[r²SCAN] Hf₃Si₂ (P4/mbm, No. 127), gold incorporated on the hafnium sublattice (AuHf) (4-fold site), 1 of 24 replaced: lattice parameter a = 6.968 Å, unit-cell edge length c = 3.668 Å, ⟨d⟩ from the doped site to its 4 NNs = 2.798 Å, relative change in volume per atom = -0.729 %
[AM05] Co₃Ni₃Cu₄ (P3m1, No. 156): DOS within ~0.4 eV of EF = 0.866 states/eV per atom, DOS spin polarization near EF = -46.22 %, largest local spin magnetic moment μ_spin = 1.708 μB
[r2SCAN+D3(BJ)] In₇GaSe₅S₃ (P3m1, No. 156), chlorine incorporated on the sulfur sublattice (ClS) (site 3 of 3), 1 of 12 replaced (remark: doubtful: the moment doesn't fit the electron count, so bands are partly filled on this k-mesh): net spin magnetization integrated over the cell = 0.556 μB, largest local spin magnetic moment μ_spin = 0.061 μB
[r2SCAN+D3(BJ)-ATM] ZrS₃ (zirconium trisulphide) (P2₁/m, No. 11), magnesium incorporated on the zirconium sublattice (MgZr), 1 of 8 replaced: substitution energy E_sub = 4.2 eV
[HSE06+D3(BJ)] BiTe (bismuth monotelluride) (P3̄m1, No. 164), strontium incorporated on the bismuth sublattice (SrBi) (site 3 of 3), 1 of 18 replaced (remark: doubtful: it includes the strain energy of another functional's geometry): substitution energy E_sub = -0.8 eV
[HSE] Cd₇S₆Se (P1, No. 1), zinc incorporated on the cadmium sublattice (ZnCd) (site 4 of 7), 1 of 14 replaced (remark: doubtful: it includes the strain energy of another functional's geometry): substitution energy E_sub = -0.3 eV
[r²SCAN] HfZr₂Cr₂N₅ (001) surface (C2/m, No. 12), film 9.8 angstroms in thickness: net magnetization = 0.6 μ_B/atom
[rev-vdW-DF2] NpO₂F₂ (neptunyl(VI) fluoride) (R3̄m, No. 166), sheet, 1L nanosheet: cleaving energy = 0.2 J/m^2
[r2SCAN+D3(BJ)] La₂SiBr₂ (C2/m, No. 12): bulk modulus B = 25 GPa
[MACE-MPA-0 (machine-learned potential)] TaMo₅ (101̄0) surface (P3̄m1, No. 164), film 15.5 angstroms in thickness: surface energy = 3.1 J/m^2
[HSE] BaCaC₂O₆ (P2₁/m, No. 11): calculated energy gap = 6.7 eV
[LDA] ScSiTe3 (P-31m), sheet, 1 layer: calculated energy gap = 0.6 eV
[GGA-PBEsol] CaTeO₄ (calcium tellurate) (Pbcn, No. 60), sulfur incorporated on the oxygen sublattice (SO) (next to 2 Te), 1 of 32 replaced (remark: doubtful: the cell isn't fully relaxed): substitution energy E_sub = 3.0 eV
[r²SCAN] Sc₂InAl₃N₆ (P3̄m1, No. 164), neutral nitrogen interstitial (Nᵢ), 48-atom simulation cell: largest displacement of a host atom = 0.565 Å
[rVV10] TaTe₂ (tantalum(IV) telluride) (P6̄m2, No. 187), sheet, 1L nanosheet: cleaving energy = 0.5 J/m^2
[r²SCAN] NbRh (P4/mmm, No. 123), tungsten incorporated on the niobium sublattice (WNb), 25% W substitution: DOS within ~0.4 eV of EF = 0.760 states/eV per atom
[PET-OMat-S (machine-learned potential)] TaNb₇N₈ (P6̄m2, No. 187): shear modulus (VRH average) = 176.7 GPa, polycrystalline Young's modulus (Hill) = 449.1 GPa, maximum phonon frequency at Γ (simulation cell) = 643.3 cm-1, mixing energy relative to NbN and TaN in the P63/mmc structure = -3.493 meV/atom, VRH Poisson's ratio = 0.271, isotropic aggregate VP = 7.918 km/s
[GGA-PBEsol] Lu2Si2O7 (P21/m), neutral O vacancy (site 1 of 5), 44-atom cell, from the pure elements: E_form = 5.7 eV
[r²SCAN] RuIr₃Si₂ (Pmc2₁, No. 26), nickel incorporated on the silicon sublattice (NiSi) (10-fold site), 12.5% Ni substitution: lattice parameter a = 3.998 Å, b-axis length = 7.571 Å, unit-cell edge length c = 5.263 Å, ⟨d⟩ from the doped site to its 10 NNs = 2.607 Å, relative change in volume per atom = -0.390 %
[MVS] PtAu (P63/mmc): DOS within ~0.4 eV of EF = 0.531 states/eV per atom
[N12] SnSSe (F-43m), Br substituting for S, 1 in 16 (remark: doubtful): substitution energy E_sub = -0.4 eV
[WC] Fe₃PbGe₂ (P6/mmm, No. 191): net magnetization = 0.6 μ_B/atom
[r²SCAN] ScNiGe (010) surface (Pnma, No. 62), film 4.0 angstroms in thickness (remark: doubtful: the gap is so narrow that the bands may be crossed or inverted): calculated minimum direct energy gap = 0.232 eV
[GGA-PBEsol] Sc₃Ir₂Cu (P4/mmm, No. 123): bulk modulus B = 142 GPa